DFT results

| crystal | space group | system | method | result |
|---|---|---|---|---|
| Tl2AsF5 | No. 107 | - | HSE06 | lowest zone-centre optic mode frequency (negative when imaginary) -36.14 1/cm |
| CuScS2 | No. 122 | constrained to the CuInS2 lattice | HSE06 | lowest zone-centre optic mode frequency (negative when imaginary) 65.80 1/cm |
| Ba2MgS3 | No. 164 | constrained to the Sr2MgS3 lattice | r2SCAN | lowest zone-centre optic mode frequency (negative when imaginary) 83.59 1/cm |
| Mg3Pt2Au | No. 123 | under biaxial strain of +0.75% in the (110) plane | PET-OMAD-S (machine-learned potential) | lowest zone-centre optic mode frequency (negative when imaginary) 57.46 1/cm |
| ThTeF2 | Pmmn | -2.4% uniaxial strain along [001] | Hartree-Fock | lowest zone-centre optic mode frequency (negative when imaginary) 63.29 1/cm |
| MgIrGa | No. 107 | under biaxial strain of +2% in the (001) plane | LDA | lowest zone-centre optic mode frequency (negative when imaginary) 162.4 1/cm |
| ZnInF6 | R-3 | +5.4% shear strain between [0001] and [1-100] | PBEsol | lowest zone-centre optic mode frequency (negative when imaginary) 88.05 1/cm |
| Mg4CdZnO6 | No. 164 | - | PBEsol | lowest zone-centre optic mode frequency (negative when imaginary) 73.11 1/cm; mean high-frequency relative permittivity 3.956; in-plane (⊥ c) lattice thermal conductivity at room temperature 10.24 W m-1 K-1; polarization-averaged long-wavelength refractive index 1.989; optical birefringence (extraordinary minus ordinary) 0.002 |
| BeZn3Te4 | No. 215 | - | BLYP+D3(BJ)-ATM | lowest zone-centre optic mode frequency (negative when imaginary) 52.31 1/cm; mean high-frequency relative permittivity 8.370; polarization-averaged long-wavelength refractive index 2.893; optical birefringence (extraordinary minus ordinary) 0.000 |
| Li2Sr2PSb | No. 187 | - | PBEsol | lowest zone-centre optic mode frequency (negative when imaginary) 80.31 1/cm |
| AgGeSeS2 | No. 12 | under biaxial strain of +1.5% in the (001) plane | rVV10 | lowest zone-centre optic mode frequency (negative when imaginary) 25.71 1/cm |
| Pb2MgSnSe4 | No. 10 | +2.25% strain along the [010] axis, no transverse cell relaxation | PBEsol | lowest zone-centre optic mode frequency (negative when imaginary) 33.83 1/cm |
| half-Heusler TaIrSn | - | - | HSE06 | lowest zone-centre optic mode frequency (negative when imaginary) 162.5 1/cm |
| PbGe3O8 | No. 65 | - | LDA | lowest zone-centre optic mode frequency (negative when imaginary) 91.24 1/cm |
| NaCuS | F-43m | - | PBEsol | lowest zone-centre optic mode frequency (negative when imaginary) 72.29 1/cm |
| Co3InN | No. 221 | - | PET-OMat-S (machine-learned potential) | lowest zone-centre optic mode frequency (negative when imaginary) 160.4 1/cm |
| Li2Hg2PSb | R3m | - | PET-MAD-S 1.6 (machine-learned potential) | lowest zone-centre optic mode frequency (negative when imaginary) 22.25 1/cm |
| Br3F | No. 36 | pressure: 6 GPa | LDA | lowest zone-centre optic mode frequency (negative when imaginary) 41.48 1/cm |
| MgHgZnSe3 | P3m1 | - | PBEsol | lowest zone-centre optic mode frequency (negative when imaginary) 27.26 1/cm |
| Ruddlesden-Popper Sr2TiO4 | I4/mmm | - | rigid-ion Morse (force field) | lowest zone-centre optic mode frequency (negative when imaginary) 108.3 1/cm |
| Cd5HgSe4Te2 | No. 156 | - | PET-OMat-S (machine-learned potential) | lowest zone-centre optic mode frequency (negative when imaginary) 18.37 1/cm; average lattice thermal conductivity at room temperature 1.846 W m-1 K-1; in-plane (⊥ c) lattice thermal conductivity at room temperature 1.879 W m-1 K-1; lattice thermal conductivity κ_L along c at room temperature 1.781 W m-1 K-1; κ_l,avg (300 K, no isotope scattering) 1.864 W m-1 K-1 |
| LaFBr2 | No. 194 | -0.75% uniaxial deformation along [11-20] | HSE06+D3 | lowest zone-centre optic mode frequency (negative when imaginary) 12.24 1/cm |
| L10 AuCu | No. 123 | +2% uniaxial deformation along [110] | rVV10+SOC | lowest zone-centre optic mode frequency (negative when imaginary) 147.5 1/cm |
| Li2SnO3 | No. 36 | - | PET-MAD-S 1.6 (machine-learned potential) | lowest zone-centre optic mode frequency (negative when imaginary) 105.8 1/cm; average lattice thermal conductivity at room temperature 7.022 W m-1 K-1; κ_l,avg (300 K, no isotope scattering) 7.152 W m-1 K-1 |